First-principles data

1. La5CO4 [Immm]: r²SCAN per-atom electron population of the occupied O(2p) states 4.8, O 2p-band center vs. EF (occupied states) -5.10 eV
2. Hf3Ru4Ge [Pmmm]: r²SCAN per-atom electron population of the occupied Hf(5d) states 2.8, Hf 5d-band center vs. EF (occupied states) -3.34 eV, per-atom electron population of the occupied Ru(4d) states 7.4, Ru 4d-band center vs. EF (occupied states) -2.99 eV, per-atom electron population of the occupied Ge(4s) states 1.3, Ge 4s-band center vs. EF (occupied states) -10.06 eV
3. Ga5Zn2Sc4 [P2/m]: r²SCAN per-atom electron population of the occupied Sc(3d) states 2.0, Sc 3d-band center vs. EF (occupied states) -1.76 eV, per-atom electron population of the occupied Zn(3d) states 9.9, Zn 3d-band center vs. EF (occupied states) -7.57 eV, per-atom electron population of the occupied Ga(4s) states 1.2, Ga 4s-band center vs. EF (occupied states) -6.41 eV
4. Sn2GaSr [C2/c]: r²SCAN per-atom electron population of the occupied Sn(5p) states 2.8, Sn 5p-band center vs. EF (occupied states) -2.48 eV
5. InZr3N [C2/m]: r²SCAN per-atom electron population of the occupied N(2p) states 4.0, N 2p-band center vs. EF (occupied states) -5.00 eV
6. C10H12Cl2N2Si [C2/c]: r2SCAN+rVV10 per-atom electron population of the occupied C(2p) states 2.9, normalized first moment of the occupied C 2p projected density of states about the VBM -4.66 eV, per-atom electron population of the occupied Cl(3p) states 5.6, normalized first moment of the occupied Cl 3p projected density of states about the VBM -0.95 eV
7. dimer-phase caesium antimony iodide: r2SCAN+rVV10 per-atom electron population of the occupied Cs(5p) states 6.0, normalized first moment of the occupied Cs 5p projected density of states about the VBM -8.14 eV, per-atom electron population of the occupied Sb(5s) states 2.0, normalized first moment of the occupied Sb 5s projected density of states about the VBM -8.39 eV, per-atom electron population of the occupied Sb(5p) states 2.4, per-atom electron population of the occupied I(5p) states 5.4
8. Tl2HfO3 [P21/m]: r2SCAN+rVV10 per-atom electron population of the occupied Tl(6s) states 1.6, normalized first moment of the occupied Tl 6s projected density of states about the VBM -3.55 eV, per-atom electron population of the occupied Tl(6p) states 0.8, normalized first moment of the occupied Tl 6p projected density of states about the VBM -3.21 eV, per-atom electron population of the occupied Hf(5d) states 1.7, normalized first moment of the occupied Hf 5d projected density of states about the VBM -3.54 eV
9. Zn2PtSr2 [C2/m]: r²SCAN per-atom electron population of the occupied Pt(5d) states 9.5, Pt 5d-band center vs. EF (occupied states) -3.12 eV, per-atom electron population of the occupied Zn(3d) states 10, Zn 3d-band center vs. EF (occupied states) -7.38 eV
10. Co2Rh3Ir3 [Immm]: r²SCAN per-atom electron population of the occupied Co(3d) states 7.6, Co 3d-band center vs. EF (occupied states) -2.88 eV, per-atom electron population of the occupied Rh(4d) states 8.2, Rh 4d-band center vs. EF (occupied states) -3.34 eV, per-atom electron population of the occupied Ir(5d) states 7.9, Ir 5d-band center vs. EF (occupied states) -3.64 eV
11. AlNaSi3O8 [Pc]: r²SCAN per-atom electron population of the occupied Al(3p) states 0.7, normalized first moment of the occupied Al 3p projected density of states about the VBM -3.19 eV, per-atom electron population of the occupied Si(3p) states 0.9, normalized first moment of the occupied Si 3p projected density of states about the VBM -4.32 eV, per-atom electron population of the occupied O(2p) states 5.2, normalized first moment of the occupied O 2p projected density of states about the VBM -2.46 eV
12. Hg2AsBr [Pmma]: r2SCAN+rVV10 per-atom electron population of the occupied Hg(5d) states 9.9, normalized first moment of the occupied Hg 5d projected density of states about the VBM -6.15 eV, per-atom electron population of the occupied As(4s) states 1.8, normalized first moment of the occupied As 4s projected density of states about the VBM -10.41 eV, per-atom electron population of the occupied As(4p) states 4.1, normalized first moment of the occupied As 4p projected density of states about the VBM -2.07 eV